compound; system; theory; remark; result
2×1-reconstructed Si(100) surface with each dimer atom capped by a single hydrogen atom; reaction Si-H* + AlCl3 → Si-Cl* + AlHCl2 (ligand's swap with surface hydrogen), 1.18 nm² cell; RPBE//r2SCAN+rVV10; not checked against measurements; "activation barrier (from the adsorbed state) 0.86 eV; transition-state energy (relative to the separated reactants) 0.98 eV; reverse barrier (from the adsorbed products) 0.22 eV; overall barrier (largest rise from any state to a later one, desorption included) 0.98 eV"
reduced-density amorphous SiO2; reaction Si-O + HCl → Si-Cl + H-O of one molecule with one Si-O bond, at one 1.62 Å bond picked as typical, with the attacked Si bonded to 4 O, and the leaving O to 2 Si at an angle of 129° to the bond; rev-vdW-DF2 on r2SCAN+rVV10 geometries; "barely checked against measurements; the glass is a bond-switching model; probably about 0.2 eV too low, to judge by coupled cluster on molecules"; "transition-state energy (relative to the free gas and the empty glass) 1.55 eV; activation barrier (from the molecule's lowest state beside the bond) 1.78 eV"
thermal ALD of Ru on Ru(10-11) from Ru(Me-amd)2(CO)2, then HCOOH; doses: 10 Pa for 2 s then 100 Pa for 10 s, with 5 s purges, Me-amd: N,N'-dimethylacetamidinate; a mean-field microkinetic model on r2SCAN+rVV10//rev-vdW-DF2 (worse than guessing on published processes); "this model missed its lab check; the precursor already loosens a ligand as it lands; the model has no sink for the precursor's carbon, so any that stays limits growth; self-limited growth"; net Ru growth per cycle (400 °C) 4.0 atoms/nm²
chlorinated alpha-Al2O3 (0001) with 5.1 terminal Cl per nm² plus 5.1 bridging OH per nm²; "N atom (in C4H13N2Si; bonded to 2 C and Si) of the adsorbed product of the step O-H* + SiH(NMe2)3 → O-SiH(NMe2)2* + HNMe2, coverage 0.73 per nm²"; HSE06 ΔSCF on r2SCAN+rVV10 geometries; "its lab check passed, but had no case like this; the product may have lower forms"; core-level N 1s binding energy (from the vacuum level of the adsorbate-free surface, calibrated to one measured line) 405.39 eV
HfO2(-111) (monoclinic, fluorinated, 18.3 F/nm²); one impact of a neutral 25 eV Ar atom, incident along the normal, on a line that passes 1.88 Å from F 1.8 Å above the top and 1.18 Å from F 1.2 Å above the top, slab at 0 K; r2SCAN molecular dynamics; one trajectory, not a mean; "greatest depth of the Ar (below the host's highest atom, negative above it) -0.73 Å; closest approach of the projectile to any F atom 1.72 Å; closest approach of the projectile to any Hf atom 2.25 Å; closest approach of the projectile to any O atom 2.71 Å"
β-Si3N4(0001) with 6.0 NH2 and 6.0 NH per nm²; "C atom (in a molecule with no bond to the surface; bonded to 2 H, N and C) of intact adsorbed (3-aminopropyl)triethoxysilane, coverage 0.67 per nm²"; HSE06 ΔSCF on r2SCAN+rVV10 geometries; not checked against measurements; core-level C 1s binding-energy shift (relative to C bonded to 2 H, N and C in gaseous APTES) -0.96 eV
the gas-phase dissociative ionization e⁻ + NbPhCl4 → NbCl4 + Ph⁺ + 2 e⁻; -; r2SCAN-D4//ωB97X-D3(BJ); not checked against measurements; thermochemical threshold energy at 0 K 10.33 eV
wz-CdS (P6_3mc) with 1.39% In substitution on the Cd sublattice, 2.8×10²⁰ cm⁻³; periodic array of neutral dopants, at the undoped r2SCAN+rVV10 lattice, no spin-orbit coupling; TASK on r2SCAN geometries; not checked against measurements; number of free electrons per dopant 1